Computed values

When the H(i)–Si(N) pair in β-Si3N4 (charge -1, spin 1/2, on the N site with 3 Si at a mean 1.74 Å, about C1 symmetry, nucleus: N with 3 Si at 1.72 to 1.77 Å, 3.63 Å from the atom with the most spin) is calculated with DD-PBE0 on HSE06 geometries (remark: this charge is never the stable one), the isotropic ¹⁴N hfcc is 12.7 MHz, the nitrogen-14 anisotropic hyperfine parameter (A∥ − a)/2 is 1.36 MHz, the e²Qq/h (¹⁴N) is -2.24 MHz and the N↑ − N↓ in the atom's Voronoi cell is 0.032 electrons.